half-Heusler NiYSb, (310) facet, NM calculation
functional: r²SCAN
surface formation energy: 1.42 J/m^2

Y13Cd2 [P-1]
functional: r²SCAN+rVV10
remark: the magnetic order is undecided
net spin moment: 0.00 μB per atom

OsTcTi2 [Fm-3m, cubic]
functional: r²SCAN+rVV10
ρ: 10.95 g/cm³
energy above the lowest-energy combination of other phases: -14 meV atom⁻¹
atomisation energy per atom: 6.96 eV atom⁻¹
density of states at the Fermi level: 0.76 per eV per atom

Cr4CaC4 [I4/m, tetragonal]
functional: r²SCAN
E_form: -0.07 eV atom⁻¹

wurtz-stannite CdCu2SiSe4, N at an interstitial site
functional: the study of a defect (r²SCAN, against HSE06's band edges)
ΔE_f of the defect at midgap under optimal growth conditions for its formation: 3.98 eV
interstitial formation energy at mid-gap (elemental reference): 2.08 eV

MgIn2S4 (magnesium thioindate) [Fd-3m, cubic]
functional: r²SCAN+rVV10
ρ: 4.07 g/cm³
energy above the lowest-energy combination of other phases: -10 meV atom⁻¹
atomisation energy per atom: 3.83 eV atom⁻¹
observed: density 4.132 g/cm³ (spinel, X-ray density)

TiZr15Ca16O48 [P-1, triclinic]
functional: r²SCAN0
E_form: -3.63 eV atom⁻¹

AlNb3C [Cmcm, orthorhombic], (010) facet
functional: r²SCAN
surface formation energy: 2.63 J/m^2

Li2Tl2GeTe4 [Fmm2]
functional: r²SCAN+rVV10
calculated E_g: 0.75 eV

AgZnInTe3 [Cm]
functional: HSE06
calculated minimum vertical gap between the valence and conduction bands: 0.97 eV
calculated E_g (with SOC): 0.81 eV
ρ: 5.73 g/cm³
energy above the lowest-energy combination of other phases: 15 meV atom⁻¹

1T-titanium(IV) selenide
functional: optB88-vdW
net spin moment: 0.00 μB per atom

Heusler FeCo2Ge
functional: r²SCAN+rVV10
G-modulus: 106 GPa
modulus of elasticity: 273 GPa

ZrAgKS3 [Cmcm, orthorhombic], neutral S monovacancy
functional: r²SCAN+rVV10
total magnetic moment difference (cell with one vacancy minus perfect cell): 0.00 Bohr magnetons

Al27Sb26N [P1, triclinic]
functional: HSE06
calculated E_g: 1.16 eV

Nb8FeCa7F48 [P-1, triclinic]
functional: r²SCAN
G-modulus: 12 GPa
modulus of elasticity: 21 GPa

NiSc2Si2 [C2/m, monoclinic]
functional: r²SCAN+rVV10
E_surf for the lowest-energy termination of the most easily formed face: 1.48 J/m^2
work function of the most stable termination of the lowest-energy surface: 3.26 eV

forsterite (dimagnesium silicate) [Pnma, orthorhombic], NM calculation
functional: r²SCAN
ρ: 3.23 g/cm³
atomisation energy per atom: 5.86 eV atom⁻¹
observed: Mg2SiO4 (forsterite, Pnma): density 3.224 g/cm³ (single crystal, 298 K)

CdZn2Se3 [Cmc21], (010) surface
functional: r²SCAN+rVV10
surface formation energy: 0.48 J/m^2

AlTi2Si3 [Amm2, orthorhombic]
functional: r²SCAN+rVV10
ρ: 3.96 g/cm³
energy above the lowest-energy combination of other phases: 7 meV atom⁻¹
atomisation energy per atom: 5.24 eV atom⁻¹
density of states at the Fermi level: 0.33 per eV per atom

CaMg15Cd8Te8Se16 [P1]
functional: HSEsol
calculated E_g: 2.75 eV

Sr2YCu3O7 [Pmmm]
functional: r²SCAN+rVV10
calculated E_g: 0.00 eV

HfCd4Ag8Si3Te8Se8 [C2, monoclinic]
functional: r²SCAN+rVV10
ρ: 5.90 g/cm³
energy above the lowest-energy combination of other phases: 102 meV atom⁻¹
atomisation energy per atom: 3.26 eV atom⁻¹

GaIn3O6 [R-3, rhombohedral]
functional: r²SCAN+rVV10
volume: 12.1 Å^3/atom

Cd4Te3Se [Pmm2], (100) surface
functional: r²SCAN+rVV10
surface formation energy: 0.39 J/m^2